First-principles data

## C26H24CoN2O12 (P-1, No. 2)
r2SCAN+rVV10 results
modulus of elasticity in shear: 8.2 GPa
elastic modulus: 21.9 GPa
Poisson ratio: 0.33
theoretical density: 1.65 g/cm3
inverse volume compressibility: 17.6 GPa
Ranganathan–Ostoja-Starzewski anisotropy index: 4.8

## Y4PdIn12 (Im-3m)
r2SCAN results
Y-4d N(EF) per eV per Y atom: 0.32
Pd-4d N(EF) per eV per Pd atom: 0.079
In-5s N(EF) per eV per In atom: 0.054
In-5p N(EF) per eV per In atom: 0.13